Compound; Symmetry; System; Functional; Remark; Highest Γ-point phonon frequency [cm^-1]
Mg3Au2Cu; Cmmm; -; PET-OMat-S (machine-learned potential); without LO-TO splitting; 275
O3SnSr; Imma; +1.5% [010]/[100] shear strain; GGA-PBEsol; without LO-TO splitting; 729